DFT results

crystal & symmetry & system & theory & theoretical electronic band gap [eV] & measured \\
\hline
Li2Nb2O3Te3 & R3 & - & GGA-PBE & 0.00 & - \\
orthorhombic CsHClF & Ima2, #46 & (010) in-plane biaxial strain of -1.5% & GW (G₀W₀@PBEsol) & 8.22 & - \\
NbWB2 & Amm2 & - & GGA-PBE & 0.00 & - \\
monoclinic Hg2ZnTe3 & C2, #5 & (100) in-plane biaxial strain of -2% & revPBE & 0.40 & - \\
tetragonal MgSnTe2 & P4/mmm, #123 & - & HSE06 hybrid DFT & 0.00 & - \\
orthorhombic ZrSiO4 & P21212, #18 & - & r2SCAN meta-GGA & 3.60 & ZrSiO4 (amorphous): band gap = 6.0 eV \\
GeSc2SeTe3 & - & 2D sheet, biaxially strained in plane by -0.5% & HSEsol & 0.33 & - \\
orthorhombic Sn & Imma, #74 & - & GGA-PBE & 0.00 & Sn (α): band gap = 0.0 eV (0 K, direct) \\